r2SCAN meta-GGA gives La2InO2 (space group I4/mmm) a crystallographic density Dx of 5.91 g/cm^3 and a formation energy with respect to competing phases of 24 meV/atom.